Calculations on Ti4PAsBiSb (P2/m) (biaxially strained by +3% in the (001) plane, cell otherwise fixed) with r²SCAN yield a density of states N(E) averaged over approximately EF ± 0.2 eV of 0.647 states/eV per atom, a total energy per atom referenced to zero strain of 23.92 meV atom⁻¹ and a mean in-plane stress σ∥ (positive = tensile) of 6.265 GPa.

With r²SCAN, we obtain for CaCu4In (F-43m) a density of states N(E) averaged over approximately EF ± 0.2 eV of 0.444 states/eV per atom, a G_VRH of 41.32 GPa, a Young's modulus E in the Hill approximation of 108.5 GPa, a stiffness matrix element C11 of 139.1 GPa, a stiffness matrix element C12 of 75.06 GPa and a stiffness matrix element C44 of 49.03 GPa.

Calculations on Ti3Ru (Immm) (-1% (001) biaxial strain) with r²SCAN yield a density of states N(E) averaged over approximately EF ± 0.2 eV of 1.006 states/eV per atom, a mean carrier speed at the Fermi energy of 2.752 10⁵ m/s, a total energy per atom referenced to zero strain of 2.946 meV atom⁻¹ and a mean in-plane stress σ∥ (positive = tensile) of -3.093 GPa.

With GGA-PBEsol, we obtain for CaCuIn2 (Cmcm) (at 2 GPa) a density of states N(E) averaged over approximately EF ± 0.2 eV of 0.296 states/eV per atom.

Calculations on LaY4Au (P4/mmm) with r²SCAN yield a density of states N(E) averaged over approximately EF ± 0.2 eV of 1.545 states/eV per atom, a directionally averaged bare plasma frequency of 3.469 eV, an unscreened plasma energy in the basal plane of 3.584 eV, a free-carrier plasma energy in the c direction of 3.228 eV, a direction-averaged resistivity scaling figure of merit (ρ0λ) of 13.89 10⁻¹⁶ Ω m² and a resistivity–mean free path product in the basal plane of 13.62 10⁻¹⁶ Ω m².

Calculations on Ni4AlAs3 (P-6m2) with SCAN+rVV10 yield a density of states N(E) averaged over approximately EF ± 0.2 eV of 0.537 states/eV per atom.

With WC, we obtain for TiNbAl4 (Amm2) a density of states N(E) averaged over approximately EF ± 0.2 eV of 0.428 states/eV per atom.

With r2SCAN-L, we obtain for Zr5Pt3 (P-4m2) a density of states N(E) averaged over approximately EF ± 0.2 eV of 0.766 states/eV per atom.

With LDA, we obtain for Mo3Ru (Immm) a density of states N(E) averaged over approximately EF ± 0.2 eV of 0.970 states/eV per atom and a mean carrier speed at the Fermi energy of 4.164 10⁵ m/s.

With LDA, we obtain for hexagonal ZrO (applied [0001]–[1-100] shear of +3.6%) a density of states N(E) averaged over approximately EF ± 0.2 eV of 0.063 states/eV per atom, a total energy per atom referenced to zero strain of 7.568 meV atom⁻¹ and a shear stress component of 5.439 GPa.

With HSE, we obtain for Cu5Si (Cmmm) a density of states N(E) averaged over approximately EF ± 0.2 eV of 0.229 states/eV per atom.

Calculations on NiCu2 (P-3m1) with r²SCAN yield a density of states N(E) averaged over approximately EF ± 0.2 eV of 0.566 states/eV per atom and a mean carrier speed at the Fermi energy of 5.005 10⁵ m/s.

With GGA-PBEsol, we obtain for Ta2Si (I4/mcm) (-2.4% (110) biaxial strain) a density of states N(E) averaged over approximately EF ± 0.2 eV of 0.536 states/eV per atom, a total energy per atom referenced to zero strain of 25.83 meV atom⁻¹ and a mean in-plane stress σ∥ (positive = tensile) of -11.43 GPa.

Calculations on TiPdSi (P63mc) with HSE yield a density of states N(E) averaged over approximately EF ± 0.2 eV of 0.266 states/eV per atom, a G_VRH of 73.21 GPa, a Young's modulus E in the Hill approximation of 191.1 GPa, a stiffness matrix element C11 of 297.1 GPa, a stiffness matrix element C12 of 154.2 GPa and a stiffness matrix element C13 of 105.5 GPa.

Calculations on Y3HfO (Pm-3m) with LAK yield a density of states N(E) averaged over approximately EF ± 0.2 eV of 1.334 states/eV per atom.

With HSE, we obtain for HfWS2Te2 (P3m1) a density of states N(E) averaged over approximately EF ± 0.2 eV of 0.190 states/eV per atom.

With GGA-PBEsol, we obtain for LaPt2Ga (R-3m) a density of states N(E) averaged over approximately EF ± 0.2 eV of 0.498 states/eV per atom, a mean carrier speed at the Fermi energy of 5.772 10⁵ m/s, a G_VRH of 36.53 GPa, a Young's modulus E in the Hill approximation of 98.89 GPa, a stiffness matrix element C11 of 188.2 GPa and a stiffness matrix element C12 of 95.14 GPa.

With WC, we obtain for cubic BaFeO3 (Pm-3m) a density of states N(E) averaged over approximately EF ± 0.2 eV of 0.219 states/eV per atom, a spin polarization around the Fermi energy of -16.46 % and a highest spin moment of any atom of 2.911 μB.

Calculations on NbRh2Hg (I4/mmm) (+1% (001) biaxial strain) with HSE yield a density of states N(E) averaged over approximately EF ± 0.2 eV of 0.343 states/eV per atom, a mean carrier speed at the Fermi energy of 6.617 10⁵ m/s, a total energy per atom referenced to zero strain of 2.233 meV atom⁻¹ and a mean in-plane stress σ∥ (positive = tensile) of 2.139 GPa.

Calculations on ScZrAg4Ga2 (P-6m2) with r²SCAN yield a density of states N(E) averaged over approximately EF ± 0.2 eV of 0.296 states/eV per atom.

Calculations on MgAgInSn (P3m1) (lattice parameters set to MgPdInSn values) with GGA-PBEsol yield a density of states N(E) averaged over approximately EF ± 0.2 eV of 0.294 states/eV per atom, a mean carrier speed at the Fermi energy of 9.144 10⁵ m/s, a directionally averaged bare plasma frequency of 5.746 eV, an unscreened plasma energy in the basal plane of 5.871 eV, a free-carrier plasma energy in the c direction of 5.487 eV and a direction-averaged resistivity scaling figure of merit (ρ0λ) of 15.30 10⁻¹⁶ Ω m².

Calculations on Ti3TaAl4 (C2) with LDA (remark: doubtful: the average over energy may be far from the value at the Fermi level itself, and can even change the other way) yield a density of states N(E) averaged over approximately EF ± 0.2 eV of 0.785 states/eV per atom.

With HISS, we obtain for CuTe2S (Cm) a density of states N(E) averaged over approximately EF ± 0.2 eV of 0.210 states/eV per atom and a mean carrier speed at the Fermi energy of 7.166 10⁵ m/s.

With r²SCAN, we obtain for VNiSb (F-43m) (at 2.5 GPa) a density of states N(E) averaged over approximately EF ± 0.2 eV of 0.768 states/eV per atom, a mean carrier speed at the Fermi energy of 1.257 10⁵ m/s, a spin polarization around the Fermi energy of 99.02 % and a highest spin moment of any atom of 1.981 μB.

With r²SCAN, we obtain for Nb5Mo3 (Cmmm) (lattice parameters set to V5Mo3 values) a density of states N(E) averaged over approximately EF ± 0.2 eV of 0.578 states/eV per atom.

With LDA+SOC, we obtain for Ti2Cd (I4/mmm) a density of states N(E) averaged over approximately EF ± 0.2 eV of 0.671 states/eV per atom and a mean carrier speed at the Fermi energy of 2.819 10⁵ m/s.

With optB88-vdW, we obtain for VMn2 (I4/mmm) a density of states N(E) averaged over approximately EF ± 0.2 eV of 1.196 states/eV per atom and a mean carrier speed at the Fermi energy of 3.055 10⁵ m/s.

Calculations on Sc2SbSe (R3m) (lattice parameters set to Sc2SbTe values) with mBEEF yield a density of states N(E) averaged over approximately EF ± 0.2 eV of 0.743 states/eV per atom and a mean carrier speed at the Fermi energy of 2.574 10⁵ m/s.

With r²SCAN, we obtain for TaVGe (Fmmm) a density of states N(E) averaged over approximately EF ± 0.2 eV of 0.760 states/eV per atom, a directionally averaged bare plasma frequency of 3.498 eV and a direction-averaged resistivity scaling figure of merit (ρ0λ) of 13.22 10⁻¹⁶ Ω m².

Calculations on BeCu2SnTe4 (I-42m) with optB86b-vdW yield a density of states N(E) averaged over approximately EF ± 0.2 eV of 0.172 states/eV per atom.

With SCAN+rVV10, we obtain for ScSi2 (Cmcm) a density of states N(E) averaged over approximately EF ± 0.2 eV of 0.354 states/eV per atom.

Calculations on BaPdInSn2 (I4mm) with r2SCAN+SOC yield a density of states N(E) averaged over approximately EF ± 0.2 eV of 0.357 states/eV per atom.